Calculated properties

When C2Hf2N3Zr3 (110) in I4/mmm (6.9 Å film) is calculated with HSE12s, the density of states within about 0.2 eV of the Fermi level is 0.183 states/eV per atom. We ran r²SCAN+rVV10 on Al2Mg3Pd4 (0001) in P-3m1 (8.4 Å film) and found that its density of states within about 0.2 eV of the Fermi level is 0.319 states/eV per atom. We ran LDA (VWN) on the (001) surface of AgCuAu2Sn2 in Immm (6.8 Å film) (remark: doubtful) and found that its density of states within about 0.2 eV of the Fermi level is 0.412 states/eV per atom. When Al7Co2Fe2 (010) in C2/m (3.7 Å film) is calculated with PBEsol, the density of states within about 0.2 eV of the Fermi level is 0.924 states/eV per atom, the spin polarisation near the Fermi level is -16.38 % and the largest spin moment on one atom is 1.413 μB. When RhTi2 (001) in Cmcm (6.5 Å film) is calculated with HSE06, the density of states within about 0.2 eV of the Fermi level is 0.874 states/eV per atom. When the (110) surface of MoPt5Cu4 in P4/mmm (3.9 Å film) is calculated with r2SCAN, the density of states within about 0.2 eV of the Fermi level is 0.995 states/eV per atom. When Al2MoRu3 in P4/mmm is calculated with HISS, the density of states within about 0.2 eV of the Fermi level is 0.395 states/eV per atom. We ran r2SCAN on a film with its surfaces parallel to the (100) planes of As2CoLaNi (about 8 Å thick) and found that its density of states within about 0.2 eV of the Fermi level is 0.493 states/eV per atom, its spin polarisation near the Fermi level is 15.72 % and its largest spin moment on one atom is 1.260 μB. When Ca4Pt3 (10-11) in R-3m (8.3 Å film) is calculated with HSE06, the density of states within about 0.2 eV of the Fermi level is 0.488 states/eV per atom. When N4NbTi4 (100) in I4/m (13.3 Å film) is calculated with HSE03, the density of states within about 0.2 eV of the Fermi level is 0.368 states/eV per atom. We ran r2SCAN on a film with its surfaces parallel to the (11-20) planes of Al2CoTi (about 8 Å thick (on the ordered crystal's own axes)) (remark: doubtful: the run may have ended in a false, metastable or unconverged electronic or spin state) and found that its density of states within about 0.2 eV of the Fermi level is 0.747 states/eV per atom, its spin polarisation near the Fermi level is -9.22 % and its largest spin moment on one atom is 1.538 μB. When LaMg2Pt2 (100) in I4/mmm (8.1 Å film) is calculated with r²SCAN+SOC (remark: doubtful), the density of states within about 0.2 eV of the Fermi level is 0.425 states/eV per atom. We ran HSE06 on the (001) surface of Y2FeC2 in C2/m (11.3 Å film) and found that its density of states within about 0.2 eV of the Fermi level is 0.214 states/eV per atom, its spin polarisation near the Fermi level is 2.68 % and its largest spin moment on one atom is 2.304 μB. We ran r2SCAN on Al4Pd5Ta (110) in P4/mmm (8.4 Å film) and found that its density of states within about 0.2 eV of the Fermi level is 0.466 states/eV per atom. We ran r2SCAN on NiSi2Zr2 (010) in C2/m (7.7 Å film) and found that its density of states within about 0.2 eV of the Fermi level is 0.672 states/eV per atom. We ran r²SCAN+SOC on the (110) surface of ZrPtIn in F-43m (11.2 Å film) and found that its density of states within about 0.2 eV of the Fermi level is 1.048 states/eV per atom. We ran LDA on NbNi3 in P63/mmc and found that its density of states within about 0.2 eV of the Fermi level is 0.560 states/eV per atom. When ScRhPtIn in I-4m2 is calculated with optB88-vdW, the density of states within about 0.2 eV of the Fermi level is 0.304 states/eV per atom and the mean Fermi velocity is 6.673 10⁵ m/s. We ran HSEsol on the (100) surface of Ru3Rh in Imm2 (4.0 Å film) and found that its density of states within about 0.2 eV of the Fermi level is 1.008 states/eV per atom. When a film with its surfaces parallel to the (100) planes of Pd2Si2Sr (about 8 Å thick, with Pt for the outermost Pd) is calculated with r2SCAN, the density of states within about 0.2 eV of the Fermi level is 0.404 states/eV per atom. When a two-dimensional crystal of CoTaTe5 in Cmcm (2 layers) is calculated with PBEsol, the density of states within about 0.2 eV of the Fermi level is 0.594 states/eV per atom. When In3Pt2 (0001) in P-3m1 (5.5 Å film) is calculated with r2SCAN, the density of states within about 0.2 eV of the Fermi level is 0.405 states/eV per atom. When the (001) surface of LaPtGe2 in Cmcm (4.4 Å film) is calculated with PBEsol, the density of states within about 0.2 eV of the Fermi level is 1.016 states/eV per atom. We ran r²SCAN+SOC on the (110) surface of Sc2RhPd in P4/mmm (11.3 Å film) and found that its density of states within about 0.2 eV of the Fermi level is 0.602 states/eV per atom.